PBEsol on HSE06 geometries run on GaN, F-for-N substitution (FN), charge +1, spin 1/2, about Cs symmetry, nucleus: Ga with 3 N at 1.90 to 1.91 Å and 1 F at 2.07 Å, 3.44 Å from the atom with the most spin, mean of 2 alike (remark: this charge is never the stable one) finished: e²qQ/h for ⁶⁹Ga = 72.6 MHz, N↑ − N↓ in the atom's Voronoi cell = 0.038 electrons